At the PET-OMAD-S (machine-learned potential) level, Au4Ge (space group P4/nbm) (remark: without LO-TO splitting) shows a top optical phonon of 171 cm-1.